Simulation summary

A defect pair of zirconium on the lanthanum site and an oxygen vacancy defect (ZrLa–VO) in hexagonal La2O3 (P-3m1) (charge -2, spin 3/2, on the O site with 4 La at a mean 2.39 Å, about C3v symmetry, nucleus: Zr with 3 O at 2.06 Å, part of the defect, 3.42 Å from the atom with the most spin) was studied in DD-PBE0 on HSE06 geometries, where its Voronoi atomic spin population ρ equals 0.331 electrons.

Within r2SCAN on HSE06 geometries, a defect pair of aluminum on the silicon site and yttrium on the hafnium site (AlSi–YHf) in zircon-type HfSiO4 (charge -1, spin 1/2, about Cs symmetry, nucleus: Al with 4 O at 1.70 to 1.79 Å, part of the defect, 1.79 Å from the atom with the most spin) is found to have a Voronoi atomic spin population ρ of -0.008 electrons.

Within DFT-HSE06, a defect pair of strontium on the hafnium site and tungsten on the hafnium site (SrHf–WHf) in monoclinic HfO2 (P21/c) (charge -1, spin 1/2, about C1 symmetry, nucleus: Hf with 7 O at 2.04 to 2.22 Å, 3.39 Å from the atom with the most spin) is found to have a Voronoi atomic spin population ρ of 0.006 electrons, a PAW-sphere s spin population of the atom of 0.001 electrons and a d-orbital spin population in the atom's PAW sphere of 0.005 electrons.

A defect pair of tungsten on the hafnium site and the oxygen self-interstitial (W_Hf–O_i) in ordered Hf0.5Zr0.5O2 (Pc) (polar orthorhombic phase, Hf and Zr in alternate (001) planes, charge -2, spin 1, about C1 symmetry, nucleus: Hf with 7 O at 2.05 to 2.24 Å, 3.5 Å from the atom with the most spin) was studied in DD-PBE0 on HSE06 geometries, where its Voronoi atomic spin population ρ equals 0.005 electrons.